Ta substituting for W in WMoO4 in P-6m2 (under +2% of biaxial strain in the (0001) plane, 1 in 4) was studied in rev-vdW-DF2, where its substitution energy equals -1.57 eV. Within r2SCAN, substitutional Be on the Si site in beta-Sr2SiO4 (1/4 substitution) is found to have a substitution energy of 6.01 eV. Within LDA, substitutional Mn on the Mo site in MoIr3 in No. 194 (1/6 substitution) (remark: doubtful: it includes the strain energy of another functional's geometry) is found to have a substitution energy of 1.06 eV. Within vdW-DF-cx, P substituting for O in MoOCl3 in C2 (1 in 6) (remark: doubtful: it includes the strain energy of another functional's geometry) is found to have a substitution energy of 4.39 eV. Within PBEsol, substitutional Sb on the Sn site (8-fold site) in Sr5Sn3 in No. 69 (1/12 substitution) is found to have a substitution energy of -0.89 eV. Within r2SCAN+D3(BJ), substitutional Br on the Te site (site 2 of 3) in ordered Mg0.4Cd0.6Se0.4Te0.6 in No. 8 (1/9 substitution) is found to have a substitution energy of 0.58 eV. Substitutional La on the Y site in MgYCu2 in No. 225 (1/8 substitution) was studied in BEEF-vdW (remark: doubtful: it includes the strain energy of another functional's geometry), where its substitution energy equals 0.19 eV. Substitutional Zn on the Mg site in Ba2MgAu in No. 160 (1/7 substitution) was studied in PET-OMAD-S (machine-learned potential), where its substitution energy equals -0.22 eV. Substitutional Ag on the Pd site in ScPdAuCu in No. 119 (1/8 substitution) was studied in PBEsol, where its substitution energy equals 1.13 eV. Within LDA, substitutional Sb on the Sn site (site 1 of 8) in AuCuSn2 in No. 156 (1/24 substitution) (remark: doubtful: it includes the strain energy of another functional's geometry) is found to have a substitution energy of 0.31 eV. Within PBEsol, substitutional La on the Ca site in BaSrCa2Pt in No. 10 (1/12 substitution) is found to have a substitution energy of -0.02 eV. Substitutional Hf on the Y site in MgYSc4 in No. 123 (1/4 substitution) was studied in r2SCAN, where its substitution energy equals 0.30 eV. Within PET-OMat-S (machine-learned potential), substitutional Sn on the Ge site in FeAlGe in No. 107 (1/9 substitution) is found to have a substitution energy of 0.95 eV. Within MACE-MPA-0 (machine-learned potential), substitutional La on the Pu site in fluorite-type PuH2 (1/8 substitution) (remark: not the ground state) is found to have a substitution energy of -0.43 eV. Within r2SCAN+D3(BJ), substitutional Zr on the Ta site in Ta2VO6 in No. 136 (1/8 substitution) (remark: not the ground state) is found to have a substitution energy of -1.93 eV. Ga substituting for Si (next to 1 Si, 5 Ti and 3 Zr) in Zr2Ti3Si4 in P21/c (1 in 16) was studied in HSE06, where its substitution energy equals 1.05 eV. Substitutional Hg on the Ag site in AgC4N3 in No. 46 (1/4 substitution) was studied in r2SCAN+D4, where its substitution energy equals 1.29 eV. Substitutional Ga on the Cd site in hexagonal LiCdBO3 (1/6 substitution) was studied in PET-OMat-S (machine-learned potential), where its substitution energy equals -0.01 eV. Within SevenNet-0 (machine-learned potential), Bi substituting for Si in UOs2Si2 in Fmmm (1 in 16) is found to have a substitution energy of 2.95 eV. Substitutional Nb on the Pt site in Ba4PtO6 in No. 167 (1/4 substitution) was studied in PBEsol, where its substitution energy equals -5.61 eV. Within PBEsol, substitutional Zn on the Ga site in Sc2Ag3Ga2 in No. 12 (1/8 substitution) is found to have a substitution energy of 0.37 eV. Substitutional W on the Cr site in CrFeAs in No. 189 (1/9 substitution) was studied in optPBE-vdW (remark: not the ground state; doubtful: it includes the strain energy of another functional's geometry), where its substitution energy equals 0.34 eV. Within r2SCAN, substitutional Pd on the Ag site (next to 5 Ag, 4 Au and 3 In) in Au2Ag3In2 in No. 12 (1/12 substitution) is found to have a substitution energy of -0.54 eV. Within PBEsol+D3, C substituting for As (next to 2 B) in In2GaBAs4 in Pmm2 (1 in 16) (remark: doubtful: it includes the strain energy of another functional's geometry) is found to have a substitution energy of 1.91 eV. Within r2SCAN, substitutional Si on the Al site (site 2 of 2) in BaAl4O7 in No. 15 (1/8 substitution) is found to have a substitution energy of 3.39 eV. Substitutional Sn on the In site (site 1 of 3) in Y2PdIn8 in No. 123 (1/24 substitution) was studied in PBEsol, where its substitution energy equals -0.11 eV. Substitutional In on the Ga site in La5Ru3Ga2 in No. 199 (1/8 substitution) was studied in N12 (remark: doubtful: it includes the strain energy of another functional's geometry), where its substitution energy equals 0.52 eV. Substitutional N on the C site (site 1 of 3) in ZrTi5C6 in No. 164 (1/24 substitution) was studied in PBEsol, where its substitution energy equals -2.45 eV. Substitutional As on the Pb site (5-fold site) in ordered Cs0.75Na0.25Pb in No. 11 (1/16 substitution) was studied in r2SCAN (remark: doubtful), where its substitution energy equals 0.17 eV. Ga substituting for Ti (3-fold site) in Ti8C5 in R-3m (1 in 16) was studied in BEEF-vdW (remark: doubtful: it includes the strain energy of another functional's geometry), where its substitution energy equals 1.73 eV. Substitutional Sn on the Si site in W2Mo4C5Si in No. 156 (1/4 substitution) was studied in HSE06, where its substitution energy equals 2.34 eV. As substituting for Nb in Nb3Au in Pm-3n (1 in 24) was studied in SOGGA11 (remark: doubtful: it includes the strain energy of another functional's geometry), where its substitution energy equals -0.16 eV.